DFT results

| Formula | Space group | Method | Intensity reflection coefficient at 450 nm [%] | Intensity reflection coefficient at 550 nm [%] | Intensity reflection coefficient at 633 nm [%] | Intensity reflection coefficient at 650 nm [%] |
|---|---|---|---|---|---|---|
| YCu4P3 | P4/mmm | DFT (r2SCAN) | 46 | 47 | 45 | 46 |